{"compound": "KLiS", "space_group": "P4/nmm", "system": "(100) surface, 8.5 Å film", "method": "r²SCAN", "surface energy [J/m2]": 0.47}
{"compound": "Sr3Cu2Ga7", "space_group": "C2/m", "system": "(100) surface, 9.1 Å film", "method": "HSE", "remark": "doubtful: it includes the strain energy of another functional's geometry", "surface energy [J/m2]": 0.73}
{"compound": "(100)-oriented MgAg8In2 surface", "space_group": "C2/m", "system": "14.3 Å film", "method": "r²SCAN", "surface energy [J/m2]": 0.86}
{"compound": "(10-10)-oriented HfN surface", "space_group": "P63/mmc", "system": "8.1 Å film", "method": "MS-B86bl", "remark": "doubtful: it includes the strain energy of another functional's geometry", "surface energy [J/m2]": 2.07}
{"compound": "(101)-oriented Hf4SnGe surface", "space_group": "P4/mcc", "system": "6.3 Å film", "method": "GGA-PBEsol", "surface energy [J/m2]": 1.91}
{"compound": "(110)-oriented HgZnSe2 surface", "space_group": "I-42d", "system": "6.3 Å film", "method": "r2SCAN+SOC", "remark": "doubtful: it includes the strain energy of another functional's geometry", "surface energy [J/m2]": 0.32}
{"compound": "Ga2Al2P3As", "space_group": "P3m1", "system": "(11-20) surface, 5.8 Å film", "method": "DFT-LDA", "remark": "doubtful: it includes the strain energy of another functional's geometry", "surface energy [J/m2]": 0.94}
{"compound": "MgPdAuZn", "space_group": "F-43m", "system": "(110) surface, 11.1 Å film", "method": "GGA-PBEsol", "surface energy [J/m2]": 1.12}